Calculated properties

We ran DLPNO-CCSD(T)/CBS//B3LYP-D4 plus ωB97M-V/SMD solvation on Si-Si bond cleavage in Si(SiH₃)(OH)₂-SiH₃ (a cluster model of silicon) by HF in aqueous solution (microsolvated by 3 extra waters, 1 mol/L etchant, associative route) (remark: this method missed its lab check) and found that its Gibbs energy barrier at 25 °C (largest rise from the reactants or any minimum reached first) is 82.8 kJ/mol and its log10 of the Eyring rate per bond in s⁻¹ (25 °C, 1 mol/L of etchant) is -1.7.